[MACE-MPA-0 (machine-learned potential)] tetragonal AgBO₄Zn₂ (I-42m, no. 121): softest optical mode frequency at q = 0 (negative if unstable) = 85.75 cm-1
[GGA-PBEsol] Z-phase TaCrN (P4/nmm): softest optical mode frequency at q = 0 (negative if unstable) = 107.4 cm-1
[PET-OMAD-S (machine-learned potential)] Ba2CdP2 (Cmc21): softest optical mode frequency at q = 0 (negative if unstable) = 60.22 cm-1
[PET-OMat-S (machine-learned potential)] rhombohedral AuBiMg₂Pd₄ (R-3m, no. 166): softest optical mode frequency at q = 0 (negative if unstable) = 44.30 cm-1
[GGA-PBEsol] cubic AsMn₂V (Fm-3m, no. 225): softest optical mode frequency at q = 0 (negative if unstable) = 191.1 cm-1
[GGA-PBEsol] monoclinic Fe₆Ni₂Pt (C2/m, no. 12): softest optical mode frequency at q = 0 (negative if unstable) = 119.7 cm-1
[PET-OMat-S (machine-learned potential)] Nb4Mo3Ru2 (P-3m1): softest optical mode frequency at q = 0 (negative if unstable) = 120.5 cm-1
[GGA-PBEsol] SrRh2Ga2 (P4/nmm): softest optical mode frequency at q = 0 (negative if unstable) = 49.53 cm-1
[GGA-PBEsol] Pd2ZnIn2 (P4/mbm): softest optical mode frequency at q = 0 (negative if unstable) = 58.06 cm-1
[EAM (force field)] AuAg4 (I4/mmm): softest optical mode frequency at q = 0 (negative if unstable) = 56.04 cm-1
[EAM (force field)] orthorhombic Al₄CoTi (Amm2, no. 38): softest optical mode frequency at q = 0 (negative if unstable) = 149.1 cm-1
[GGA-PBEsol] tetragonal Al₂Ir₂La (P4/nmm, no. 129): softest optical mode frequency at q = 0 (negative if unstable) = 44.18 cm-1
[PET-MAD-S 1.6 (machine-learned potential)] MgAgCu (P4/nmm): softest optical mode frequency at q = 0 (negative if unstable) = 82.64 cm-1
[GGA-PBEsol] tetragonal Pd₃Ti₄V (P4/mmm, no. 123): softest optical mode frequency at q = 0 (negative if unstable) = 67.26 cm-1
[GGA-PBEsol] orthorhombic copper(II) molybdate (CuMoO₄) (Cmcm, no. 63): softest optical mode frequency at q = 0 (negative if unstable) = 62.92 cm-1
[GGA-PBEsol] monoclinic strontium tellurate (SrTeO₄) (P2/c, no. 13): softest optical mode frequency at q = 0 (negative if unstable) = 47.83 cm-1
[GGA-PBEsol] TaNiSi (R-3m): softest optical mode frequency at q = 0 (negative if unstable) = 81.04 cm-1
[SevenNet-l3i5 (machine-learned potential)] tetragonal AsCaHMn (P4/nmm, no. 129): softest optical mode frequency at q = 0 (negative if unstable) = 58.84 cm-1
[GGA-PBEsol] Pd7InSb2 (I4/mmm): softest optical mode frequency at q = 0 (negative if unstable) = 67.92 cm-1
[PET-MAD-S 1.6 (machine-learned potential)] HfTaNb (I4mm): softest optical mode frequency at q = 0 (negative if unstable) = 111.5 cm-1
[PET-OMAD-S (machine-learned potential)] tetragonal Ag₄Sr (I4/mmm, no. 139): softest optical mode frequency at q = 0 (negative if unstable) = 62.16 cm-1
[GGA-PBEsol] orthorhombic Bi₂CaSn₂ (Cmcm, no. 63): softest optical mode frequency at q = 0 (negative if unstable) = 20.23 cm-1
[MACE-MPA-0 (machine-learned potential)] RuIr2Co (P4/mmm): softest optical mode frequency at q = 0 (negative if unstable) = 104.6 cm-1
[MACE-MPA-0 (machine-learned potential)] orthorhombic Ag₅Ca₆Ir (Cmmm, no. 65): softest optical mode frequency at q = 0 (negative if unstable) = 32.05 cm-1